crystal & symmetry & case & theory & γ$_{surf}$ [J m⁻²] \\
\hline
IrPt4 & I4/m & (001) surface, 7.9 Å film & MACE-MPA-0 (machine-learned potential) & 2.07 \\